DFT results

| Compound | Case | Theory | Remark | Infrared intensity (per cell, field normal to the surface) [km/mol] |
|---|---|---|---|---|
| α-cristobalite SiO2(101) with 4.9 single silanols per nm² | band of the O-H stretch of OH bonded to Si (2 modes per cell) at the reacting site before the step Mo(CO)6 → Mo(CO)5* + CO, 1.6 nm² cell | rev-vdW-DF2 | not checked against measurements | 6.1 |
| adsorbate-free Si(001)-(2x1) | band of the skeletal bend at C bonded to four Si (mixed with the motion of the slab's own bonds; one mode per cell) at the reacting site after the step Si2H6(g) → Si2H5* + H* (at the two atoms of one dimer (bare Si and bare C)), simulation cell of 2.4 nm² | rev-vdW-DF2 | not checked against measurements; the product may have lower forms | 0.1 |